Calculated properties

fluorinated anatase TiO2 (101) with 5.2 terminal F per nm² plus 5.2 bridging F per nm², Hf atom (bonded to 4 Cl, and to F of the surface) of intact adsorbed HfCl4, surface concentration Γ = 0.86 nm⁻² | r2SCAN ΔSCF on r2SCAN+rVV10 geometries (remark: its lab check passed, but had no case like this; its calibration, in a metal, may not carry over; less sure for a transition metal in a compound) | Hf 4f7/2 BE (vs. E_vac of the adsorbate-free surface, one-point calibration to experiment): 22.90 eV
titanium segregated at the Cu(111)∥W(110) coincidence interface, most strongly compressed Cu site, area per solute 1.11 nm², surface cells matched 10:8, θ = 5.3°, ε(W) = -0.3% and -2.3% | r²SCAN (remark: not checked against measurements; an idealized interface, with no sites tried inside the W) | energy of the segregated solute minus that of the solute on a substitutional site in bulk Cu: -0.06 eV
aqueous oxidation of the Si(OH)F-Si back bond at an edge site of an H-capped Si10 cluster modelling silicon (100), by peracetic acid with HF, 3 extra explicit H2O, preassociated etchant at 1 mol/L, multistep oxidation | ωB97M-V/SMD//B3LYP-D4 (remark: this method missed its lab check; the change with temperature is unreliable) | ΔG‡(80 °C, largest rise from reactants or any earlier minimum): 71.8 kJ mol⁻¹ | per-bond log10 TST rate (rate in s⁻¹) for 1 M preassociated etchant at T = 80 °C: 2.3
the gas-phase dissociative ionization e⁻ + BMe2(acac) → BMe2 + acac⁺ (rearranged) + 2 e⁻, acac: acetylacetonato | CCSD(T)//ωB97X-D3(BJ) (remark: not checked against measurements) | thermochemical threshold at 0 K: 14.01 eV
am-In2O3, O atom (bonded to 3 In; 3.79 Å from the defect) at an O vacancy holding one H (charge +1; as H on metal; the missing O was bonded to 4 In; nearest metals In at 2.2 Å, In at 2.3 Å, In at 2.3 Å, In at 2.6 Å and In at 3.9 Å) | HSE06 on r2SCAN geometries (remark: such values missed their lab check; a learned potential made the glass) | nuclear quadrupole coupling constant C_Q of ¹⁷O: 5.48 MHz
α-Al2O3 (space group R-3c), Ca on Al's site next to Zr on Al's site, charge 0, atom: Zr with 6 O at 2.02 to 2.08 Å, part of the defect | HSE06 ΔSCF on r2SCAN geometries (remark: such values missed their lab check, which had only other elements) | Zr 3d binding energy minus that of zirconium substituting for aluminum in charge state +1: -0.67 eV
Si, substitutional Se complexed with substitutional Au, charge +1, spin 1, about C3v symmetry, nucleus: Si with 4 Si at 2.35 to 2.36 Å, 5.84 Å from the atom with the most spin, mean of 3 alike | HSE (remark: the ground state is unsure) | Voronoi spin population of the atom: 0.019 electrons | integrated s spin density inside the atomic PAW sphere: 0.001 electrons | integrated p spin density inside the atomic PAW sphere: 0.008 electrons | atomic d spin population ρd (PAW sphere): 0.001 electrons
amorphous SiO2 with 4.1 OH per nm², band of the bend of OH bonded to Si (the lower in wavenumber of 2 such; 2 modes per cell) at the reacting site before the step O-H* + O-HfCl3* → (O)2HfCl2* + HCl (earlier: HfCl4 binds at O-H and loses Cl as HCl), 1.5 nm² cell | r2SCAN+rVV10 (remark: not checked against measurements; one small patch, and a learned potential made the glass) | infrared intensity I⊥ (per cell, field perpendicular to the surface plane): 16 km/mol
reaction Ti(N(CH3)2)2Cl2(g) + 2 Si3H8(g) → TiSi2(s) + 2 CH3NCH2(g) + 2 SiH3Cl(g) + 2 H2(g) + 2 SiH4(g) | ωB97M(2) with measured sublimation enthalpies and rev-vdW-DF2's formation energy of the solid (remark: the same calculation in ωB97M-V missed its lab check) | ΔHr at 298 K: 1.25 eV
fluorinated wurtzite ZnO(10-10), with 11.9 F per nm², ligand transfer F* + ZrCl4 → Cl* + ZrFCl3, which hands Cl to a top Zn atom (originally bonded to 4 F and 1 O), 1.34 nm² cell | r2SCAN+rVV10 (remark: the surface is metastable, as it has a lower form) | r(Cl-Zn) at the TS, bond formed: 4.34 Å | r(Zr-F) at the TS, bond formed: 1.98 Å | r(Zr-Cl) at the TS, bond broken: 3.94 Å | F-Zn distance at the transition state, a bond that the reaction breaks, shorter of two: 2.20 Å | F-Zn distance at the transition state, a bond that the reaction breaks, longer of two: 3.44 Å | lower limit of the imaginary vibrational frequency at the transition state: 40 cm⁻¹
bare MgO(100), ordered monolayer of the thiol C6H6S (R-SH → RS* + H*, R = phenyl, H* on a surface anion), 4.55 molecules per nm², 2 per cell | rev-vdW-DF2 (remark: this kind of calculation missed its lab check; protons moved, so the layer isn't quite the equation's product) | height of the monolayer's topmost atom above that of the uncoated surface, excluding hydrogen atoms: 6.3 Å
Co substituting for Sc at the coincidence interface of Al3Sc(111) with O-terminated α-quartz SiO2(0001), one solute atom per 0.87 nm², matched at 3:4 surface cells, rotated by 30°, SiO2 strained by 1.7% and 1.7% | GGA-PBEsol (remark: not checked against measurements; an idealized interface, with no sites tried inside the SiO2; the partner has distorted; a lower structure may exist; the solute relaxes over 1 Å off that site) | ΔE_seg for the lowest-energy segregation site, bulk Al3Sc substitutional reference (negative = attractive): -1.27 eV
monoclinic HfO2 (space group P21/c, no. 14), N in an interstitial position complexed with a Nb dopant on a Hf site, charge +1, spin 1/2, about C1 symmetry, nucleus: O with 4 Hf at 2.13 to 2.29 Å, 2.79 Å from the atom with the most spin | HSE (remark: this charge is never the stable one) | integrated p spin density inside the atomic PAW sphere: 0.009 electrons
t-phase ZrO2 (P42/nmc) doped with 6.25% Sc (cation-site basis) and 3.12% H (anion-site basis), zero external stress, random alloy modelled by one Zr30Sc2O62H2 SQS | LDA (remark: not checked against measurements) | min(apc, bpc, cpc): 5.025 Å | intermediate edge length of the pseudocubic cell: 5.025 Å | pseudocubic long-axis length: 5.096 Å
pristine GaN (10-10) facet, Si atom (bonded to 3 Cl and Si) of intact adsorbed Si2Cl6, surface concentration Γ = 1.01 nm⁻² | HSE06 ΔSCF on r2SCAN+rVV10 geometries (remark: its lab check passed, but had no case like this; partly dissociated, with a bond stretched by over 18%; at best metastable, as a reacted form is lower) | Si 2p3/2 BE (vs. E_vac of the adsorbate-free surface, one-point calibration to experiment): 107.84 eV
4H-SiC, vanadium dopant on a Si site, 4H structure, k site of the Si sublattice, defect charge +1 | r2SCAN + T-matrix (remark: not checked against measurements; the defect's scattering is probably a little low; a charged defect's resonance can depend on the cell's size) | first (lowest) phonon-scattering resonance frequency, from phase shifts, whether sharp or broad: 7.0 THz